Calculated properties

Q: What does r²SCAN give for a Zn atom (bonded to 4 O; 2.89 Å from the defect) at an O vacancy holding one H (charge -1; as H on metal; the missing O was bonded to 1 Ga and 2 Zn; nearest metals Zn at 1.9 Å, Ga at 2.0 Å, Zn at 2.1 Å, Ga at 2.6 Å and Zn at 2.9 Å) in amorphous InGaZnO4 (remark: such values missed their lab check; a learned potential made the glass; metals trap two of the electrons, and in HSE06 such forms are almost never as stable as charge +1; includes a lasting rearrangement of the glass)?
A: The ⁶⁷Zn C_Q is -12.4 MHz and the quadrupolar asymmetry is 0.30.